When the reaction Rh(MeCp)(chd)* → Rh(cyclo[C(CH2)CHCHCHCH])(chd)* + H* on Rh(211) precovered with 7.3 CO per nm² (1.78 nm² cell, chd: 1,3-cyclohexadiene) is calculated with rev-vdW-DF2 (remark: the barrier may be too high, as the path starts above the reactants' lowest state), the breaking C-H bond distance at the TS is 1.42 Å, the magnitude of the TS imaginary frequency with the slab atoms held fixed is 477 1/cm, the total net Bader charge of the adsorbed species in the TS geometry is 0.77 e and the ZPE(TS) − ZPE(reactant state) is -0.12 eV.

We ran rev-vdW-DF2 on the elementary step cyclo[C(CH$_3$)CH(O)CHCCH]* + O* -> cyclo[C(CH$_3$)CCCHCH(O)]* + OH* on the Ir(100) surface and found that its breaking C-H bond distance at the TS is 1.40 Å, its H-O bond length in the transition state (forming bond) is 1.40 Å, its magnitude of the TS imaginary frequency with the slab atoms held fixed is 1617 1/cm, its total net Bader charge of the adsorbed species in the TS geometry is -1.46 e and its ZPE(TS) − ZPE(reactant state) is -0.13 eV.

We ran rev-vdW-DF2 on the reaction CH2CHO* + O* → CH2CO* + OH* on Pt(111) and found that its breaking C-H bond distance at the TS is 1.45 Å, its H-O bond length in the transition state (forming bond) is 1.15 Å, its magnitude of the TS imaginary frequency with the slab atoms held fixed is 958 1/cm, its total net Bader charge of the adsorbed species in the TS geometry is -0.44 e and its ZPE(TS) − ZPE(reactant state) is -0.16 eV.